First-principles data

When an O atom (neighbours Ga at 1.96 Å (which has 3 O), Ga at 2.06 Å (5 O), In at 2.16 Å (5 O), Zn at 2.16 Å (5 O); 4.1 Å from the defect) at an O vacancy holding one H (charge 0; as H on metal; the missing O was bonded to 2 Ga and 1 Zn; nearest metals Ga at 1.7 Å, Zn at 1.9 Å, Ga at 2.3 Å, Zn at 3.0 Å and In at 3.4 Å) in amorphous In-Ga-Zn-O (In:Ga:Zn = 2:1:2) is calculated with r²SCAN (remark: not checked against measurements; a learned potential made the glass; it may ionize in a larger cell; this form is never the stable one in HSE06), the isotropic ¹⁷O hyperfine coupling is -73.2 MHz, the principal ¹⁷O hyperfine value (smallest in size) is -63.8 MHz, the principal ¹⁷O hyperfine value (middle in size) is -64.4 MHz and the principal ¹⁷O hyperfine value (largest in size) is -91.5 MHz.
When an In atom (bonded to 5 O at 2.09 to 2.26 Å) in amorphous In-Ga-Zn oxide (In:Ga:Zn = 10:1:1) (defect-free, quenched sample 7) is calculated with LAK on r²SCAN geometries (remark: such values missed their lab check, which had only other elements; a learned potential made the glass), the quadrupole coupling C_Q of ¹¹⁵In is 197 MHz.
When an I atom (bonded to Ti, and to 3 Ru of the surface; one of 2 alike) of intact adsorbed TiI4 on adsorbate-free Ru (0001) facet (coverage 0.99 per nm²) is calculated with PBEsol ΔSCF on r²SCAN+rVV10 geometries (remark: its lab check passed, but had no case like this; partly dissociated, with a bond stretched by over 18%; at best metastable, as a reacted form is lower), the core-level I 3d5/2 binding energy (from the Fermi level, calibrated to one measured line) is 620.14 eV.
When a vanadium-on-Si substitution adjacent to a C vacancy in 4H-CSi [P63mc] (4H polytype, charge +2, spin 1/2, on the hexagonal site of C and the quasi-cubic site of Si, about Cs symmetry, nucleus: Si with 4 C at 1.88 to 1.91 Å, 3.31 Å from the atom with the most spin) is calculated with r²SCAN on HSE06 geometries (remark: the isotropic part lacks core polarization), the isotropic ²⁹Si hyperfine coupling a is -29.8 MHz and the axial ²⁹Si hyperfine coupling b (A∥ = a + 2b) is -2.02 MHz.
When Ge replacing Hf near the interface of an amorphous HfO2 layer on amorphous SiO2 (0.1 Å into the amorphous HfO2 from interface 2, at a site bonded to 7 O) is calculated with HISS (remark: one site in one model; includes a wider rearrangement of the stack; involves a charge at which the stack's own anions bond to each other; not converged with the cell's size; the same calculation in HSE06 missed its lab check), the effective correlation energy U (charge +1) is -2.04 eV.
We ran r²SCAN+rVV10 on the band of the O-H stretch of weakly hydrogen-bonded OH bonded to Si (one mode per cell) at the reacting site after the step O-H* + SiMe3(NEt2) → O-SiMe2(NEt2)* + CH4 on α-cristobalite SiO2(101) with 4.9 single silanols per nm² (1.6 nm² cell) (remark: such values missed their lab check in r2SCAN+rVV10; the product may have lower forms) and found that its harmonic wavenumber is 3712 cm-1 and its harmonic wavenumber with D in place of H is 2703 cm-1.
We ran ωB97M-V/SMD//B3LYP-D4 on the oxidation of the Si–H bond in the silicon cluster model Si(SiH3)(OH)2–H by ClO⁻ in aqueous solution (3 further explicit waters, etchant at 1 mol/L, multistep oxidation) (remark: this method missed its lab check; the change with temperature is unreliable; only the oxidant's O transfer was searched, and its Cl transfer may be much faster) and found that its Gibbs energy barrier at 80 °C (largest rise from the reactants or any minimum reached first) is 78.5 kJ/mol and its log10 of the Eyring rate per bond in s⁻¹ (80 °C, 1 mol/L of etchant) is 1.2.
When an O atom (neighbours Zn at 2.06 Å (which has 4 O), Ga at 2.09 Å (5 O), In at 2.15 Å (3 O), In at 2.19 Å (5 O); 4.33 Å from the defect) at an O vacancy holding one H (charge 0; as H on metal; the missing O was bonded to 2 In and 1 Ga; nearest metals Ga at 1.9 Å, In at 2.3 Å, In at 2.4 Å, In at 2.9 Å and Ga at 3.2 Å) in a-InGaZnO4 at a low density of 5.24 g/cm³ is calculated with r²SCAN (remark: a learned potential made the glass; this form is never the stable one in HSE06), the net s spin on the atom (in its PAW sphere) is 0.011 electrons and the net p spin on the atom (in its PAW sphere) is 0.059 electrons.
When OH-terminated amorphous Ta2O5 (restructured, HCl uptake of 6.3 molecules nm⁻²) (1.27 nm² cell) is calculated with rev-vdW-DF2//r²SCAN+rVV10 (remark: a rebuilt layer, which a real surface needn't reach; one patch of a glass that a learned potential made; the starting surface has a lower form), the shift of the vacuum level from the unmodified surface (against the potential deep in the slab) is 1.36 eV.
We ran r²SCAN+rVV10 on the etch step (*Si)3Si(CH3) + H2O(g) → (*Si)2Si(CH3)(OH) + *SiH (H2O breaking the Si-Si back bond) on H-Si(111) surface with each top Si atom singly terminated (1.15 nm² cell) (remark: its k-points omit Γ, so the gap may be too wide) and found that its calculated gap of the thin slab with its surface states (before the step) is 1.43 eV, its calculated gap of the thin slab with its surface states (at the transition state) is 1.13 eV and its calculated gap of the thin slab with its surface states (with the products adsorbed) is 1.49 eV.
We ran rev-vdW-DF2 on the band of the rock of CH3 bonded to Pt (6 modes per cell) at the reacting site after the step Pt(MeCp)Me3 → C9H15Pt* + H* (Pt(MeCp)Me3 dissociates at a C-H bond of the ring's methyl) on bare (111)-oriented Ir (1.0 nm² cell) (remark: such values missed their lab check in r2SCAN+rVV10; the product may have lower forms) and found that its harmonic wavenumber (intensity-weighted mean) is 843 cm-1.
We ran DD-PBE0 on HSE06 geometries on Mg_Ga–Mg_Ga in β-Ga2O3 [C2/m] (charge +1, spin 3/2, on the Ga site with 6 O at a mean 2.00 Å and the Ga site with 6 O at a mean 2.00 Å, about C1 symmetry, nucleus: Mg with 6 O at 1.97 to 2.15 Å, part of the defect, 2.15 Å from the atom with the most spin) and found that its quadrupole coupling eQVzz/h of ²⁵Mg is -10.0 MHz and its net spin on the atom (in its Voronoi cell) is -0.007 electrons.